DFT results

Formula & Space group & Functional & Energy of mixing from Ca3Cu2O5 and Ca3Mn2O5 in the Immm structure [meV/atom] & Poisson's ratio (Hill average) & Longitudinal speed of sound in a polycrystal [km/s] & Transverse speed of sound in a polycrystal [km/s] & Elastic Debye temperature [K] \\
\hline
orthorhombic Ca$_3$MnCuO$_5$ & Imm2 & PBEsol & -14.18 & 0.262 & 6.931 & 3.938 & 569.0 \\